formula & case & theory & remark & conduction band minimum below the vacuum level [eV] \\
\hline
HfSnS2Se2 & atomically thin sheet, uniaxially strained by +1.5% along a shortest lattice vector, transverse dimensions unchanged & HSEsol & doubtful & 6.17 \\